Relaxed structures from a DFT study of these cases:
- a regular Si-Si bond with added N near the interface of Si4O5N2 on Si(001)
- a regular Si-Si bond near the interface of Si4O5N2 on Si(001)

They can include metastable forms and reference structures, such as a clean host or a free molecule. Learned potentials proposed many of the starting structures, and made any amorphous part.

A periodic cell (H6N23O54Si154, net moment 1 μB), relaxed in r2SCAN:
237
Lattice="11.5491 0 0 0 11.5491 0 -0.5436 -0.5228 28.8671" pbc="T T T"
O 3.306 0.248 0.084
Si 4.933 0.631 0.114
O 10.933 7.312 0.149
O 0.437 11.429 0.251
Si 9.173 3.807 0.471
Si 10.339 11.453 0.466
Si 1.985 3.819 0.703
Si 4.684 7.993 0.651
Si 4.652 3.484 0.95
Si 1.922 0.037 0.999
Si 9.489 7.494 0.991
Si 2.382 7.718 1.025
O 5.589 6.711 1.089
O 5.378 9.324 1.274
Si 9.614 1.804 1.781
Si 9.623 9.6 1.976
Si 5.524 5.414 2.111
Si 9.382 5.508 2.144
Si 1.774 5.707 2.101
Si 1.867 1.981 2.224
Si 1.951 9.612 2.3
Si 5.622 0.719 2.382
Si 5.645 9.97 2.757
Si 7.662 1.602 3.261
Si 11.389 1.883 3.41
Si 11.37 5.615 3.439
Si 3.784 1.718 3.531
Si 7.471 5.489 3.473
Si 3.655 5.578 3.537
Si 7.767 9.49 3.532
Si 11.455 9.52 3.473
Si 3.669 9.522 3.874
Si 11.4 -0.076 4.793
Si 7.551 3.532 4.752
Si 11.405 3.727 4.849
Si 7.578 7.483 4.794
Si 11.381 7.554 4.805
Si 3.761 3.652 4.879
Si 7.684 11.405 4.879
Si 3.688 7.472 4.956
Si 3.645 -0.066 5.078
Si 5.683 3.647 6.215
Si 1.79 3.666 6.208
Si 9.462 3.668 6.18
Si 1.724 7.507 6.233
Si 5.669 7.53 6.213
Si 9.477 7.512 6.197
Si 5.693 11.418 6.218
Si 1.683 -0.103 6.283
Si 9.549 11.422 6.253
Si 1.722 9.47 7.549
Si 1.74 1.79 7.627
Si 5.655 1.75 7.6
Si 9.502 1.781 7.607
Si 1.765 5.59 7.592
Si 5.676 5.598 7.565
Si 9.472 5.595 7.568
Si 5.641 9.476 7.556
Si 9.481 9.46 7.557
Si 3.703 1.746 8.923
Si 3.721 5.614 8.923
Si -0.161 9.467 8.939
Si 3.668 9.485 8.873
Si 7.555 9.488 8.924
Si -0.151 1.776 8.994
Si 7.563 1.755 8.953
Si -0.16 5.59 8.959
Si 7.566 5.621 8.955
Si -0.153 -0.171 10.333
Si 3.673 -0.176 10.284
Si 7.539 -0.162 10.33
Si -0.154 3.678 10.338
Si 3.702 3.664 10.271
Si 7.541 3.676 10.285
Si -0.147 7.562 10.289
Si 3.678 7.585 10.255
Si 7.548 7.576 10.285
Si 9.446 3.636 11.637
Si 5.614 3.681 11.635
Si 9.478 7.598 11.633
Si 5.597 7.654 11.612
Si 1.784 -0.177 11.698
Si 5.575 -0.162 11.664
Si 9.469 -0.158 11.691
Si 1.795 3.646 11.657
Si 1.771 7.547 11.666
Si 9.484 5.61 12.849
Si 5.544 5.691 12.851
Si 5.569 1.754 13.02
Si 1.769 5.579 12.973
Si 1.759 1.746 13.074
Si 9.447 1.753 13.068
Si 1.817 9.456 13.085
Si 5.623 9.522 13.11
Si 9.457 9.49 13.077
Si 7.519 5.771 14.047
Si -0.21 5.435 14.248
Si 3.703 5.668 14.315
Si -0.179 1.704 14.447
Si 7.481 1.72 14.388
Si 3.684 1.81 14.446
Si -0.144 9.42 14.398
Si 3.722 9.459 14.53
Si 7.56 9.626 14.514
Si 7.319 3.854 15.288
Si -0.13 7.364 15.521
Si 7.52 7.551 15.585
Si -0.186 -0.24 15.813
Si 3.74 -0.102 15.822
Si -0.271 3.612 15.834
Si 3.61 3.805 15.754
Si 3.729 7.474 15.87
Si 7.616 -0.015 16.062
Si 9.057 3.857 16.747
Si 5.617 4.446 16.805
Si 9.476 7.089 16.763
Si 5.766 6.8 16.937
Si 1.676 6.879 16.919
Si 1.747 0.181 17.021
H 1.733 1.68 17.026
Si 1.69 4.377 17.054
Si 5.576 -0.04 17.323
N 9.271 5.433 17.394
Si 9.671 -0.039 17.474
O 8.297 2.767 17.791
O 1.355 7.843 18.218
O 5.349 10.113 18.219
N 5.643 1.346 18.441
O 6.035 3.959 18.355
N 9.75 7.638 18.405
O 10.228 1.122 18.527
O 1.951 3.721 18.542
O 6.251 6.992 18.496
O 9.452 10.239 18.461
Si 6.894 2.604 18.618
Si 9.671 6.009 18.932
Si 1.828 -0.046 19.354
O 11.102 5.44 19.441
Si 9.361 8.937 19.416
N 3.543 -0.097 19.621
O 3.39 8.671 19.561
Si 4.404 9.942 19.556
Si 1.781 8.377 19.676
Si 4.522 1.329 19.797
N 1.023 1.491 19.947
Si 7.104 7.069 19.873
Si 10.846 1.325 20.033
Si 1.891 3.048 20.018
N 7.773 8.669 20.008
N 1.157 9.995 20.027
O 7.394 2.321 20.122
N 8.443 5.92 20.095
N 3.458 2.543 20.548
O 1.319 7.107 20.668
O 7.52 -0.296 20.814
Si 0.407 5.706 20.803
O 10.348 9.024 20.755
O 5.382 9.705 20.819
O 10.577 -0.006 20.903
O 10.128 2.503 20.894
H 6.109 6.84 20.92
O 1.288 4.3 20.965
Si 6.987 9.746 21.068
Si -0.124 10.195 21.16
Si 7.023 1.193 21.251
N 5.34 1.196 21.363
Si 8.966 5.64 21.7
N 10.693 5.881 21.997
H 2.888 0.548 22.081
Si 3.836 1.664 22.062
O 8.581 4.154 22.202
Si 9.232 2.681 22.26
O 7.988 1.646 22.468
O 8.053 6.685 22.532
O 7.284 9.264 22.598
O 0.545 10.372 22.635
Si 7.187 7.804 23.295
O 5.604 7.403 23.35
O 3.816 2.172 23.614
O 10.159 2.502 23.563
H 1.173 4.748 23.71
Si 10.892 6.19 23.681
O 10.737 7.771 24.041
Si 1.001 10.903 24.123
N 0.795 5.512 24.255
O 3.202 8.081 24.333
O 2.49 -0.021 24.355
H 7.019 4.384 24.404
O 9.597 5.547 24.445
O 0.039 0.57 24.552
Si 4.695 7.544 24.685
Si 3.541 1.114 24.865
Si 10.509 1.699 24.918
N 7.797 7.743 24.894
N 0.868 9.494 25.078
O 4.941 0.355 25.169
N 7.091 4.946 25.242
Si 8.352 6.103 25.324
Si 10.898 8.777 25.306
O 4.622 6.092 25.44
O 9.806 9.951 25.387
Si 2.176 8.517 25.532
O 9.248 0.962 25.61
N 5.362 8.741 25.727
Si 1.275 5.574 25.905
N 7.317 10.568 25.884
O -0.45 2.78 25.96
Si 7.044 8.865 25.972
O 3.059 1.957 26.174
O 2.416 4.466 26.171
Si 5.723 5.186 26.243
O 1.756 7.094 26.198
Si 8.924 11.043 26.205
Si 5.984 -0.013 26.368
O 2.922 9.46 26.606
O 10.876 7.962 26.7
O 6.647 1.392 26.868
N 5.033 3.73 26.861
N 8.847 6.243 26.94
Si 3.321 3.387 26.968
N -0.062 5.269 26.975
Si 4.441 9.231 27.093
Si 10.974 3.651 27.311
Si 10.443 6.565 27.407
O 6.302 6.026 27.514
O 7.385 8.441 27.512
N 5.08 10.751 27.658
Si 5.988 2.571 27.758
O 9.218 10.991 27.808
O 9.507 3.571 27.987
Si 7.613 6.877 27.958
O 4.336 7.872 27.971
O 0.34 2.936 28.434
H 1.289 7.343 28.532
O 7.109 3.271 28.705
N 2.903 3.493 28.662
N 4.868 1.779 28.779

A periodic cell (H6N23O54Si154, net moment 1 μB), relaxed in r2SCAN:
237
Lattice="11.5491 0 0 0 11.5491 0 -0.5436 -0.5228 28.8671" pbc="T T T"
O 10.893 7.319 0.145
O 3.09 11.3 0.062
O 0.297 11.363 0.356
Si 9.274 3.848 0.536
Si 10.205 11.425 0.529
Si 5.169 3.271 0.634
Si 2.217 3.672 0.63
Si 4.681 7.853 0.646
N 5.054 1.544 0.956
O 5.483 6.466 0.997
Si 9.44 7.461 0.978
Si 2.373 7.644 1.047
Si 1.787 11.39 1.075
O 5.478 9.119 1.289
Si 9.549 1.802 1.833
Si 1.816 5.581 2.037
Si 9.523 9.562 2
Si 5.502 5.235 2.124
Si 1.932 1.864 2.209
Si 9.361 5.517 2.205
Si 1.853 9.476 2.383
Si 5.55 0.924 2.503
Si 5.6 10.037 2.636
Si 7.638 1.654 3.369
Si 11.411 1.863 3.384
Si 11.398 5.565 3.414
Si 3.643 5.504 3.546
Si 7.431 5.505 3.497
Si 11.357 9.455 3.512
Si 7.675 9.534 3.551
Si 3.703 1.673 3.755
Si 3.67 9.518 3.839
Si 7.537 3.574 4.82
Si 11.399 3.697 4.85
Si 7.526 7.504 4.8
Si 11.363 7.491 4.817
Si 11.378 11.448 4.787
Si 3.696 7.452 4.923
Si 7.651 11.417 4.931
Si 3.706 3.653 4.983
Si 3.607 11.395 5.17
Si 9.463 3.668 6.206
Si 1.725 7.497 6.218
Si 5.641 7.514 6.235
Si 9.446 7.487 6.191
Si 5.661 3.646 6.267
Si 1.74 3.67 6.269
Si 1.629 11.403 6.324
Si 5.671 11.396 6.275
Si 9.538 11.417 6.27
Si 5.636 1.741 7.636
Si 1.717 1.768 7.649
Si 9.491 1.774 7.625
Si 1.74 5.603 7.619
Si 5.655 5.596 7.602
Si 9.454 5.592 7.589
Si 1.697 9.434 7.577
Si 5.624 9.449 7.591
Si 9.474 9.44 7.556
Si 3.68 1.734 8.946
Si 3.698 5.611 8.948
Si 3.648 9.472 8.895
Si 7.552 9.467 8.936
Si 7.553 1.743 8.972
Si -0.167 1.764 9.017
Si 7.552 5.61 8.978
Si 11.369 5.604 8.982
Si 11.366 9.445 8.96
Si -0.164 -0.186 10.346
Si 3.66 -0.188 10.302
Si 7.533 -0.178 10.34
Si -0.165 3.677 10.345
Si 3.686 3.656 10.287
Si 7.53 3.664 10.302
Si -0.166 7.557 10.323
Si 3.662 7.578 10.278
Si 7.543 7.564 10.305
Si 9.438 3.631 11.646
Si 5.602 3.672 11.646
Si 5.588 7.649 11.624
Si 1.773 -0.186 11.712
Si 5.569 -0.173 11.673
Si 9.46 -0.17 11.704
Si 1.782 3.643 11.669
Si 1.758 7.544 11.686
Si 9.465 7.591 11.659
Si 9.477 5.601 12.863
Si 5.537 5.685 12.857
Si 5.565 1.746 13.027
Si 1.763 5.574 12.986
Si 1.752 1.74 13.081
Si 9.443 1.747 13.073
Si 1.811 9.451 13.099
Si 5.618 9.515 13.121
Si 9.45 9.484 13.093
Si 7.511 5.769 14.053
Si -0.214 5.431 14.256
Si 3.7 5.666 14.322
Si 7.479 1.716 14.391
Si 3.679 1.804 14.45
Si -0.149 9.418 14.408
Si -0.183 1.701 14.45
Si 3.718 9.454 14.538
Si 7.556 9.622 14.523
Si 7.317 3.852 15.289
Si -0.128 7.362 15.525
Si 7.519 7.548 15.592
Si -0.184 -0.24 15.816
Si 3.74 -0.108 15.825
Si -0.271 3.609 15.835
Si 3.609 3.8 15.755
Si 3.729 7.47 15.877
Si 7.624 -0.019 16.061
Si 9.062 3.86 16.74
Si 5.615 4.444 16.804
Si 9.48 7.088 16.763
Si 5.768 6.797 16.945
Si 1.677 6.882 16.924
Si 1.748 0.177 17.023
H 1.737 1.676 17.029
Si 1.689 4.378 17.049
Si 5.586 -0.048 17.31
N 9.28 5.432 17.395
Si 9.678 -0.035 17.473
O 8.302 2.765 17.775
O 1.362 7.852 18.221
O 5.366 10.108 18.213
N 5.655 1.347 18.415
O 6.038 3.959 18.352
N 9.768 7.637 18.402
O 10.232 1.134 18.519
O 1.948 3.717 18.534
O 6.262 6.979 18.502
O 9.473 10.239 18.457
Si 6.901 2.606 18.602
Si 9.692 6.008 18.93
Si 1.836 -0.05 19.354
O 11.125 5.441 19.436
Si 9.379 8.936 19.41
Si 4.42 9.941 19.55
N 3.554 -0.101 19.6
O 3.406 8.671 19.56
Si 1.796 8.379 19.68
Si 4.534 1.326 19.764
N 1.03 1.489 19.946
Si 7.124 7.064 19.873
Si 10.851 1.331 20.027
Si 1.902 3.043 20.008
N 7.787 8.669 19.994
N 1.173 9.995 20.042
O 7.405 2.332 20.105
N 8.469 5.921 20.097
N 3.473 2.539 20.518
O 1.346 7.103 20.666
O 7.542 -0.286 20.773
Si 0.433 5.704 20.797
O 10.361 9.024 20.753
O 5.403 9.71 20.812
O 10.57 -0.007 20.878
O 10.139 2.506 20.898
H 6.135 6.834 20.924
O 1.309 4.296 20.959
Si 7.011 9.758 21.046
Si 7.035 1.196 21.223
Si -0.123 10.205 21.159
N 5.355 1.182 21.324
Si 8.998 5.651 21.702
Si 3.857 1.653 22.023
N 10.728 5.887 21.994
H 2.9 0.545 22.052
O 8.602 4.167 22.206
Si 9.233 2.684 22.259
O 7.984 1.654 22.45
O 8.098 6.715 22.524
O 7.339 9.303 22.578
O 0.521 10.424 22.639
O 5.643 7.465 23.288
Si 7.233 7.843 23.277
O 3.87 2.162 23.567
O 10.14 2.484 23.572
H 1.182 4.72 23.716
Si 10.938 6.204 23.676
O 10.774 7.785 24.043
Si 0.983 10.943 24.128
O 3.203 8.113 24.245
O 2.485 0.003 24.322
H 7.084 4.437 24.268
N 0.836 5.506 24.253
O 9.641 5.563 24.428
O 0.026 0.595 24.612
Si 4.693 7.557 24.597
Si 3.551 1.131 24.823
Si 10.468 1.71 24.949
N 7.834 7.778 24.879
N 7.115 4.995 25.11
N 0.854 9.527 25.069
O 4.931 0.383 25.227
O 4.6 6.076 25.284
Si 8.385 6.124 25.283
Si 10.891 8.793 25.319
O 9.784 9.959 25.433
Si 2.174 8.537 25.451
O 9.205 0.964 25.639
N 5.366 8.669 25.718
Si 1.314 5.605 25.904
N 7.267 10.579 25.94
O 3.003 2.037 26.049
O 11 2.826 25.978
Si 7.039 8.86 25.972
Si 5.728 5.204 26.081
O 1.762 7.134 26.143
Si 8.882 11.045 26.244
O 2.465 4.542 26.276
Si 5.917 -0.032 26.466
O 2.94 9.431 26.536
N 5.092 3.726 26.665
O 10.867 7.954 26.699
Si 3.396 3.385 26.908
N 8.857 6.199 26.913
N -0.001 5.298 26.988
O 6.48 1.342 27.139
Si 4.421 9.114 27.075
Si -0.395 3.659 27.347
O 6.28 6.037 27.376
Si 10.446 6.551 27.405
O 7.397 8.41 27.502
N 4.999 10.629 27.672
Si 6.086 2.795 27.78
Si 7.598 6.828 27.908
O 9.149 11.005 27.85
O 4.269 7.767 27.962
O 0.718 2.869 28.207
O 9.899 3.639 28.335
O 7.445 3.437 28.39
Si 3.859 0.119 28.492
N 3.185 3.25 28.643
H 1.285 7.313 28.555

A periodic cell (H6N23O54Si154, charge -1), relaxed in r2SCAN:
237
Lattice="11.5491 0 0 0 11.5491 0 -0.5436 -0.5228 28.8671" pbc="T T T"
O 3.308 0.23 0.098
Si 4.935 0.624 0.131
O 10.932 7.32 0.153
O 0.44 11.41 0.24
Si 9.175 3.808 0.485
Si 10.346 11.45 0.472
Si 1.986 3.798 0.711
Si 4.689 7.986 0.653
Si 1.919 0.029 1.011
Si 9.491 7.493 1.004
Si 2.389 7.705 1.038
Si 4.579 3.425 1.075
O 5.624 6.724 1.065
O 5.376 9.317 1.278
Si 9.625 1.803 1.785
Si 9.628 9.598 1.988
Si 5.551 5.394 2.052
Si 1.79 5.69 2.108
Si 1.839 1.976 2.223
Si 9.388 5.507 2.159
Si 1.964 9.607 2.311
Si 5.67 0.669 2.371
Si 5.657 9.945 2.766
Si 7.677 1.588 3.25
Si 3.856 1.851 3.342
Si 11.385 1.853 3.422
Si 11.383 5.609 3.439
Si 7.463 5.493 3.47
Si 3.695 5.607 3.513
Si 7.775 9.474 3.545
Si 11.465 9.512 3.479
Si 3.673 9.568 3.898
Si 7.556 3.529 4.739
Si 3.763 3.672 4.838
Si 11.409 3.714 4.844
Si 7.592 7.471 4.806
Si 11.389 7.544 4.809
Si 11.404 11.459 4.81
Si 3.697 7.494 4.939
Si 7.686 11.399 4.881
Si 3.659 0.046 5.005
Si 5.677 3.64 6.192
Si 1.804 3.655 6.191
Si 9.464 3.662 6.172
Si 1.739 7.505 6.227
Si 5.672 7.533 6.208
Si 9.487 7.507 6.205
Si 5.678 11.42 6.195
Si 1.719 -0.105 6.259
Si 9.55 11.409 6.258
Si 5.677 5.591 7.55
Si 1.731 9.475 7.534
Si 5.645 9.484 7.541
Si 5.658 1.747 7.585
Si 1.744 1.782 7.613
Si 9.503 1.775 7.601
Si 1.772 5.581 7.578
Si 9.479 5.586 7.566
Si 9.484 9.454 7.565
Si 3.706 1.744 8.91
Si 7.562 1.753 8.944
Si 3.725 5.609 8.914
Si 7.565 5.616 8.945
Si -0.149 9.465 8.933
Si 3.674 9.482 8.862
Si 7.553 9.484 8.92
Si -0.145 1.771 8.984
Si -0.151 5.585 8.952
Si 3.681 7.582 10.246
Si -0.148 -0.174 10.327
Si 3.677 -0.177 10.275
Si 7.541 -0.164 10.324
Si -0.149 3.672 10.33
Si 3.706 3.659 10.263
Si 7.544 3.673 10.279
Si -0.142 7.558 10.282
Si 7.548 7.571 10.279
Si 9.45 3.634 11.63
Si 5.616 3.678 11.63
Si 5.599 7.649 11.607
Si 9.481 7.593 11.625
Si 1.788 -0.179 11.692
Si 5.577 -0.164 11.659
Si 9.472 -0.161 11.685
Si 1.8 3.643 11.652
Si 1.775 7.544 11.659
Si 9.487 5.607 12.845
Si 5.546 5.688 12.848
Si 5.571 1.752 13.017
Si 1.772 5.576 12.969
Si 1.762 1.743 13.07
Si 9.449 1.751 13.063
Si 1.819 9.453 13.079
Si 5.624 9.519 13.104
Si 9.459 9.486 13.071
Si 7.522 5.769 14.044
Si -0.207 5.435 14.246
Si 3.705 5.666 14.313
Si -0.178 1.704 14.443
Si 7.483 1.72 14.384
Si 3.686 1.809 14.444
Si -0.143 9.418 14.393
Si 3.724 9.457 14.526
Si 7.562 9.624 14.509
Si 7.322 3.853 15.288
Si -0.129 7.363 15.521
Si 7.523 7.549 15.582
Si -0.186 -0.242 15.81
Si 3.739 -0.104 15.82
Si -0.27 3.611 15.832
Si 3.611 3.804 15.754
Si 3.73 7.473 15.868
Si 7.615 -0.017 16.06
Si 9.059 3.859 16.748
Si 5.618 4.446 16.804
Si 9.479 7.09 16.765
Si 5.769 6.8 16.936
Si 1.678 6.88 16.918
Si 1.746 0.179 17.02
H 1.732 1.678 17.032
Si 1.691 4.377 17.053
Si 5.574 -0.039 17.321
N 9.273 5.434 17.399
Si 9.671 -0.039 17.471
O 8.297 2.77 17.794
O 1.356 7.842 18.22
O 5.347 10.115 18.221
N 5.641 1.347 18.443
O 6.034 3.96 18.355
N 9.751 7.64 18.409
O 10.228 1.123 18.525
O 1.952 3.724 18.545
O 6.256 6.992 18.496
O 9.455 10.242 18.463
Si 6.893 2.605 18.618
Si 9.672 6.011 18.936
Si 1.827 -0.045 19.354
O 11.101 5.443 19.448
Si 9.363 8.94 19.418
N 3.542 -0.095 19.623
O 3.389 8.673 19.563
Si 4.403 9.945 19.557
Si 1.779 8.378 19.678
Si 4.521 1.331 19.8
N 1.021 1.494 19.947
Si 7.106 7.071 19.875
Si 10.844 1.328 20.032
Si 1.891 3.05 20.021
N 7.773 8.673 20.01
N 1.156 9.997 20.029
O 7.392 2.322 20.122
N 8.444 5.923 20.099
N 3.456 2.545 20.551
O 1.318 7.109 20.671
O 7.518 -0.295 20.817
Si 0.405 5.709 20.811
O 10.349 9.029 20.758
O 5.381 9.707 20.82
O 10.574 -0.004 20.9
O 10.126 2.505 20.893
H 6.106 6.844 20.918
O 1.287 4.302 20.968
Si 6.986 9.746 21.072
Si -0.123 10.201 21.165
Si 7.021 1.195 21.253
N 5.339 1.198 21.365
Si 8.965 5.646 21.708
N 10.692 5.885 22.004
H 2.89 0.547 22.082
Si 3.835 1.666 22.068
O 8.58 4.157 22.2
Si 9.231 2.684 22.261
O 7.986 1.65 22.467
O 8.048 6.693 22.529
O 7.279 9.265 22.6
O 0.547 10.39 22.636
Si 7.182 7.806 23.304
O 5.6 7.404 23.353
O 3.813 2.179 23.615
O 10.158 2.501 23.561
H 1.145 4.726 23.729
Si 10.889 6.192 23.693
O 10.737 7.774 24.047
Si 1.001 10.915 24.132
N 0.791 5.51 24.262
O 3.201 8.077 24.331
O 2.487 -0.003 24.359
H 7.029 4.369 24.423
O 9.585 5.553 24.442
O 0.034 0.578 24.56
Si 4.693 7.539 24.695
Si 3.54 1.13 24.881
Si 10.501 1.706 24.926
N 7.793 7.75 24.899
N 0.866 9.499 25.073
O 4.942 0.369 25.172
N 7.088 4.949 25.248
Si 8.346 6.107 25.335
Si 10.895 8.785 25.312
O 4.622 6.086 25.443
O 9.801 9.958 25.387
Si 2.173 8.519 25.529
O 9.239 0.965 25.61
N 5.357 8.74 25.73
Si 1.276 5.573 25.916
N 7.309 10.578 25.89
O -0.468 2.796 25.959
Si 7.037 8.873 25.98
O 3.057 1.973 26.182
O 2.417 4.47 26.184
O 1.749 7.099 26.193
Si 8.917 11.046 26.213
Si 5.719 5.179 26.257
Si 5.976 0 26.385
O 2.918 9.47 26.593
O 10.876 7.972 26.705
O 6.625 1.401 26.904
N 5.03 3.733 26.884
N 8.848 6.256 26.944
Si 3.318 3.397 27.009
N -0.068 5.277 26.976
Si 4.432 9.237 27.096
Si 10.968 3.66 27.322
Si 10.444 6.575 27.414
O 6.305 6.041 27.507
O 7.386 8.45 27.517
N 5.071 10.751 27.657
Si 5.958 2.572 27.816
O 9.218 10.992 27.811
O 9.499 3.586 27.993
Si 7.614 6.885 27.968
O 4.319 7.879 27.969
O 0.336 2.94 28.427
H 1.292 7.346 28.548
O 7.111 3.267 28.725
N 2.899 3.491 28.682
N 4.842 1.774 28.824

A periodic cell (H6N23O54Si154, charge -1), relaxed in r2SCAN:
237
Lattice="11.5491 0 0 0 11.5491 0 -0.5436 -0.5228 28.8671" pbc="T T T"
Si 4.393 0.099 0.134
O 10.923 7.243 0.147
O 0.389 11.46 0.258
Si 9.266 3.83 0.541
Si 10.303 11.452 0.509
Si 5.097 3.11 0.665
Si 2.189 3.619 0.677
O 5.317 6.039 0.738
Si 4.769 7.591 0.735
Si 1.952 11.465 0.886
N 5.034 1.427 1.024
Si 9.481 7.458 0.989
Si 2.434 7.608 1.015
O 4.705 10.343 1.045
Si 9.603 1.81 1.842
O 5.663 8.26 1.903
Si 1.829 5.576 2.037
Si 9.602 9.586 1.966
Si 5.461 5.063 2.082
Si 1.987 1.828 2.236
Si 9.38 5.512 2.202
Si 1.956 9.535 2.256
Si 5.531 9.892 2.45
Si 5.606 0.929 2.632
Si 7.682 1.737 3.37
Si 11.458 1.863 3.387
Si 7.407 5.531 3.436
Si 11.418 5.574 3.41
Si 11.46 9.486 3.43
Si 7.676 9.618 3.416
Si 3.656 5.522 3.545
Si 3.746 1.752 3.795
Si 3.688 9.559 3.821
Si 7.537 7.574 4.694
Si 7.569 3.64 4.811
Si 11.423 3.71 4.848
Si 11.4 7.531 4.773
Si 11.408 11.445 4.767
Si 3.697 7.492 4.897
Si 7.667 11.447 4.866
Si 3.696 3.711 5.021
Si 3.616 11.432 5.147
Si 9.449 7.521 6.121
Si 9.484 3.702 6.202
Si 1.74 7.512 6.205
Si 5.669 7.55 6.176
Si 5.692 11.416 6.228
Si 9.542 11.421 6.224
Si 1.739 3.702 6.296
Si 5.683 3.678 6.256
Si 1.647 11.423 6.315
Si 9.482 9.454 7.522
Si 1.722 1.782 7.647
Si 5.65 1.755 7.606
Si 9.501 1.782 7.591
Si 1.738 5.638 7.628
Si 5.676 5.638 7.57
Si 9.478 5.639 7.559
Si 1.708 9.451 7.562
Si 5.641 9.473 7.554
Si 3.696 1.751 8.927
Si 7.565 1.756 8.946
Si 3.717 5.638 8.928
Si 3.665 9.488 8.871
Si 7.562 9.484 8.909
Si 11.37 9.46 8.938
Si -0.169 1.779 9.004
Si 7.57 5.64 8.95
Si 11.369 5.638 8.983
Si -0.163 -0.173 10.331
Si 3.669 -0.173 10.284
Si 7.542 -0.164 10.319
Si -0.166 3.696 10.331
Si 3.697 3.677 10.265
Si 7.541 3.685 10.272
Si -0.163 7.585 10.322
Si 3.674 7.599 10.265
Si 7.553 7.586 10.289
Si 9.439 3.646 11.634
Si 1.788 3.659 11.649
Si 5.613 3.687 11.626
Si 5.599 7.663 11.613
Si 1.778 -0.174 11.695
Si 5.577 -0.161 11.657
Si 9.463 -0.157 11.693
Si 1.767 7.562 11.676
Si 9.467 7.611 11.655
Si 5.545 5.697 12.847
Si 9.478 5.615 12.854
Si 5.57 1.758 13.012
Si 1.766 5.586 12.973
Si 1.754 1.754 13.065
Si 9.443 1.76 13.062
Si 1.813 9.466 13.092
Si 5.623 9.528 13.111
Si 9.451 9.501 13.091
Si 7.514 5.775 14.05
Si -0.212 5.442 14.248
Si 3.704 5.673 14.311
Si -0.182 1.712 14.44
Si 7.479 1.724 14.384
Si 3.682 1.814 14.437
Si -0.147 9.428 14.406
Si 3.722 9.464 14.53
Si 7.556 9.631 14.521
Si 7.317 3.857 15.288
Si -0.131 7.369 15.524
Si 7.519 7.555 15.59
Si 3.611 3.808 15.749
Si -0.189 -0.228 15.815
Si 3.738 -0.097 15.818
Si -0.272 3.617 15.828
Si 3.731 7.478 15.869
Si 7.619 -0.011 16.061
Si 9.059 3.861 16.742
Si 5.616 4.449 16.804
Si 9.478 7.09 16.765
Si 5.768 6.802 16.941
Si 1.678 6.883 16.916
Si 1.746 0.183 17.02
H 1.737 1.681 17.039
Si 1.689 4.379 17.046
Si 5.58 -0.039 17.311
N 9.272 5.434 17.398
Si 9.672 -0.035 17.481
O 8.301 2.769 17.788
O 1.361 7.847 18.218
O 5.359 10.114 18.212
N 5.648 1.349 18.427
O 6.035 3.962 18.354
N 9.757 7.636 18.408
O 10.22 1.117 18.549
O 1.948 3.719 18.535
O 6.256 6.989 18.502
O 9.465 10.236 18.463
Si 6.897 2.607 18.611
Si 9.676 6.007 18.935
Si 1.83 -0.051 19.352
O 11.109 5.44 19.441
Si 9.37 8.935 19.417
Si 4.414 9.943 19.548
N 3.548 -0.099 19.605
O 3.402 8.669 19.558
Si 1.792 8.375 19.677
Si 4.526 1.328 19.777
N 1.025 1.487 19.948
Si 7.112 7.068 19.877
Si 1.891 3.044 20.009
N 7.78 8.671 20.006
N 1.169 9.991 20.039
Si 10.85 1.316 20.05
O 7.394 2.329 20.116
N 8.451 5.92 20.102
N 3.459 2.537 20.53
O 1.335 7.102 20.665
O 7.531 -0.288 20.8
Si 0.416 5.705 20.803
O 10.357 9.018 20.756
O 5.393 9.711 20.813
O 10.597 -0.013 20.928
O 10.132 2.493 20.912
H 6.114 6.842 20.922
O 1.291 4.294 20.959
Si 6.999 9.754 21.063
Si 7.022 1.197 21.241
Si -0.112 10.18 21.176
N 5.341 1.187 21.341
Si 8.977 5.651 21.711
H 2.887 0.526 22.05
Si 3.833 1.646 22.036
N 10.707 5.893 21.995
O 8.597 4.159 22.208
Si 9.23 2.678 22.275
O 7.974 1.655 22.465
O 8.059 6.708 22.523
O 7.305 9.286 22.594
O 0.547 10.323 22.658
O 5.608 7.453 23.332
Si 7.2 7.828 23.299
O 3.811 2.143 23.584
O 10.146 2.471 23.581
H 1.031 4.563 23.711
Si 10.918 6.173 23.686
O 10.799 7.75 24.08
Si 1.002 10.87 24.145
N 0.795 5.402 24.227
O 2.503 -0.068 24.341
H 7.061 4.404 24.289
O 3.198 8.12 24.319
O 9.6 5.55 24.412
O 0.026 0.533 24.558
Si 4.68 7.537 24.659
Si 3.568 1.072 24.829
Si 10.484 1.654 24.936
N 7.808 7.762 24.894
O 4.983 0.36 25.146
N 7.086 4.975 25.122
N 0.869 9.49 25.14
O 4.575 6.054 25.341
Si 8.358 6.104 25.298
Si 10.893 8.758 25.364
Si 2.154 8.449 25.538
O 9.769 9.91 25.464
O 9.206 0.919 25.602
N 5.349 8.64 25.783
Si 1.279 5.477 25.879
O -0.476 2.727 25.978
Si 7.028 8.846 26.006
N 7.241 10.564 25.987
O 3.074 1.896 26.13
Si 5.714 5.17 26.124
O 1.724 7.002 26.098
O 2.418 4.398 26.246
Si 8.867 11.022 26.259
Si 5.865 -0.032 26.474
N 5.068 3.706 26.719
O 10.889 7.908 26.732
O 2.883 9.175 26.766
Si 3.384 3.301 26.941
N 8.863 6.182 26.913
N -0.03 5.212 26.971
O 6.451 1.336 27.135
Si 4.44 9.057 27.176
Si -0.434 3.581 27.35
O 6.312 6.021 27.377
Si 10.457 6.491 27.411
O 7.429 8.399 27.52
N 4.84 10.687 27.603
Si 6.038 2.752 27.844
Si 7.62 6.814 27.93
O 9.171 11.026 27.851
O 9.763 3.558 28.192
O 4.563 7.817 28.197
O 0.61 2.829 28.312
O 7.351 3.42 28.514
H 1.349 7.222 28.515
N 3.127 3.084 28.641
